Computed values

Sc4GeTe3 (No. 139) by r2SCAN -> shear modulus 41 GPa, Young's modulus 103 GPa
ScAlN2 (No. 33) by r2SCAN -> shear modulus 67 GPa, Young's modulus 178 GPa